Simulation summary

crystal  symmetry  case  functional  result  experiment
C54 TiGe2  -  -  r2SCAN  calculated density 6.76 g/cc; formation energy with respect to competing phases 48 meV atom⁻¹; cohesive energy Ec 4.54 eV per atom; Fermi-level density of states 0.33 per eV per atom  density = 6.69 g/cm³ (TiSi2 type, X-ray)
Hf3Cu4  I4/mmm  (110) surface  r2SCAN  work function Φ 4.3 eV  -
TaCo2B2  I4/mmm, #139  -  r2SCAN+DMFT at 600 K with a fixed double counting  DMFT magnetic-ion character of the band-edge states (lesser of the two edge values, 0 if there is no gap or a broad band defines it) 0.00 %; DMFT lasting moment m averaged over the Co sites 0.07 μB  -
half-Heusler ScPdSb  -  -  r2SCAN  magnetic moment per atom 0.0 μB per atom  -
Zr4WC4  I4/m  -  r2SCAN  modulus of rigidity 144 GPa; modulus of elasticity 352 GPa  -
RbNaPbO3  C2/c, #15  (110)-oriented surface  r2SCAN  ionization energy 4.5 eV  -
LaSnBi  Cmcm, #63  -  r2SCAN  incompressibility 54 GPa  -
CaTh4Pd15  P4/mmm, #123  -  r2SCAN  volume 18 Å3/atom  -